Simulation summary

HgCdMg₂S₂Se₂ (space group #25) | mBEEF | energy relative to the composition-weighted average of Cd₃HgS₂Se₂ and Mg₃HgS₂Se₂ in their Pmm2 forms: 1.453 meV atom⁻¹